When Pd6SiSb2 in No. 157 is calculated with r2SCAN+rVV10, the density of states within about 0.4 eV of the Fermi level is 0.330 states/eV per atom.